Relaxed structures from a DFT study of the reaction Al(CH3)3* → Al(CH3)2* + CH3* on Al/Rh-terminated RhAl(110) precovered with 3.0 PF3 per nm²

They can include metastable forms and reference structures, such as a clean host or a free molecule. Learned potentials proposed many of the starting structures, and made any amorphous part.

A slab (Al32F9P3Rh32), relaxed in rev-vdW-DF2 with the first 32 atoms held:
76
Lattice="10.3569 0 0 -3.4523 9.7646 0 0 0 25" pbc="T T F"
Rh 0.863 1.221 6
Al 3.452 1.221 6
Rh 6.042 1.221 6
Al 8.631 1.221 6
Al 0 3.662 6
Rh 2.589 3.662 6
Al 5.178 3.662 6
Rh 7.768 3.662 6
Rh -0.863 6.103 6
Al 1.726 6.103 6
Rh 4.315 6.103 6
Al 6.905 6.103 6
Al -1.726 8.544 6
Rh 0.863 8.544 6
Al 3.452 8.544 6
Rh 6.042 8.544 6
Al 0 0 8.114
Rh 2.589 0 8.114
Al 5.178 0 8.114
Rh 7.768 0 8.114
Rh -0.863 2.441 8.114
Al 1.726 2.441 8.114
Rh 4.315 2.441 8.114
Al 6.905 2.441 8.114
Al -1.726 4.882 8.114
Rh 0.863 4.882 8.114
Al 3.452 4.882 8.114
Rh 6.042 4.882 8.114
Rh -2.589 7.324 8.114
Al 0 7.324 8.114
Rh 2.589 7.324 8.114
Al 5.179 7.324 8.114
Rh 0.862 1.217 10.176
Al 3.443 1.211 10.247
Al 8.624 1.212 10.231
Rh 5.994 1.255 10.209
Al -0.008 3.651 10.243
Rh 2.585 3.664 10.243
Al 5.18 3.674 10.247
Rh 7.764 3.659 10.176
Rh -0.859 6.1 10.243
Al 1.735 6.115 10.246
Rh 4.317 6.107 10.18
Al 6.898 6.091 10.248
Rh 0.867 8.547 10.18
Rh 6.09 8.511 10.21
Al -1.715 8.55 10.247
Al 3.459 8.553 10.233
Rh 9.489 2.435 12.243
Rh 2.598 7.335 12.248
Rh 4.315 9.764 12.219
Rh 6.037 4.88 12.253
Rh -0.863 9.76 12.252
Al 10.321 0.022 12.411
Al 1.701 2.398 12.361
Al 6.937 2.415 12.413
Al 8.598 4.845 12.362
Rh 0.856 4.872 12.448
Al 3.462 4.929 12.369
Al 0.042 7.348 12.368
Al 5.157 7.349 12.427
Al 1.758 9.752 12.426
Rh 4.302 2.454 12.453
Rh -2.57 7.317 12.453
P 4.435 2.48 14.627
P 0.751 4.718 14.617
P -2.58 7.461 14.627
F 5.813 2.162 15.342
F 1.258 3.401 15.343
F 7.014 8.653 15.341
F 4.117 3.812 15.423
F -0.655 4.787 15.351
F -1.214 7.618 15.413
F 3.543 1.502 15.488
F 1.506 5.756 15.532
F 7.164 6.296 15.496
